Calculated properties

According to r2SCAN+rVV10, Ag2AuBi2Cs3 [C2/m, no. 12] has a net spin moment of 0.00 μB/atom.

At the DFT-PBE level, AgPu3Ru2 [P4/mmm, no. 123] shows a net spin moment of 1.45 μB/atom.

When MnPRh (Fe2P type, P-62m) is measured, the saturation moment per atom is 1 μB. According to DFT-r2SCAN, MnPRh [F-43m, no. 216] has a net spin moment of 1.06 μB/atom.

According to DFT-PBE, B5GeHf3 [P-6m2, no. 187] has a net spin moment of 0.00 μB/atom.

At the HSEsol level, Cu2Mg2Se2S [R3m] shows a net spin moment of 0.00 μB/atom.

According to DFT-HSE06, Ho2O3 [C2/m] (remark: 4f moments left out) has a net spin moment of 0.00 μB/atom.

At the r2SCAN+U+rVV10 level, Br12Co3Mo2 [P31m, no. 157] shows a net spin moment of 0.53 μB/atom.

At the DFT-r2SCAN level, LaS4Tl [P4/nbm, no. 125] shows a net spin moment of 0.00 μB/atom.